{"compound": "MgZnO2", "space_group": "P4/mmm", "method": "PBEsol+D3", "energy of mixing ΔE_mix (reference states: MgO and ZnO, both in space group Fm-3m) [meV per atom]": -6.799}
{"compound": "Mg3ZnO4", "space_group": "Pm-3m", "method": "GGA-PBEsol", "remark": "doubtful: it includes the strain energy of another functional's geometry", "energy of mixing ΔE_mix (reference states: MgO and ZnO, both in space group Fm-3m) [meV per atom]": -7.242}